First-principles data

According to PBEsol, tetragonal BaIr2B2 [I4/mmm] has a V/N of 17 Å³/atom.
According to HSE06, the (11-20) surface of KZnP [P63/mmc] (4.0 Å film) has a computed min. direct gap of 1.907 eV.
At the r2SCAN level, rhombohedral V7Fe6 [R-3m] (remark: doubtful; without LO-TO splitting) shows a maximum zone-center phonon frequency (no LO-TO splitting) of 419 cm-1.
At the EV93 level, a substitutional O impurity at the F site (O_F) (site 1 of 3) in monoclinic CaPdF5 [C2/c] (10% O doping) shows a net magnetic moment of the simulation cell (spin only) of 1 μ_B and a largest atomic spin magnetic moment of 0.650 μ_B.
According to LDA, the rhombohedral Sc2InSe (11-20) surface [R-3m] (thickness t = 3.6 Å) has a near-Fermi-level density of states (DOS, window half-width ≈ 0.2 eV) of 1.193 states/eV per atom.
At the r2SCAN level, monoclinic Ca3Mg2Al [P2/m] shows a lattice constant a of 5.415 Å, a unit-cell parameter b of 7.933 Å and a cell length c of 8.582 Å.
At the PBEsol level, a substitutional Mg impurity at the Mn site (Mg_Mn) in tetragonal Rb2MnF5 [P4/mmm] (1 out of 4) (remark: doubtful: the cell isn't fully relaxed) shows a computed largest energy gap near the Fermi level of 1.220 eV and a computed HOMO-LUMO gap of 0.000 eV.
At the r2SCAN level, the trigonal RbFeO6I (11-20) surface [P312] (thickness t = 5.0 Å) shows an electron affinity (EA) of 5.6 eV.
At the HSE06 level, the monoclinic Sc5SeS5 (100) surface [C2/m] (thickness t = 10.9 Å) (remark: doubtful) shows an electron work function of 3.3 eV.
According to optB86b-vdW+U+SOC, a nanosheet of UO2Cl has an IP of 7.7 eV.
According to r2SCAN, tetragonal NiAl2 [I4/mmm] has a near-Fermi-level density of states (DOS, window half-width ≈ 0.2 eV) of 0.379 states/eV per atom.
At the r²SCAN-L level, P substituting for O (next to 6 La) in La3CdO4 [Pm-3m] (6.25% P) shows a near-Fermi-level density of states (DOS, window half-width ≈ 0.4 eV) of 0.380 states/eV per atom.